crystal; space group; system; functional; calculated band gap [eV]
CdZnS2; Pmc2_1; (110) surface, 3.4 Å film; DFT (PBEsol); 2.32
Zr2TiSe3Te3; Cm; 2D sheet, 2 layers; r2SCAN+D3(BJ); 0.00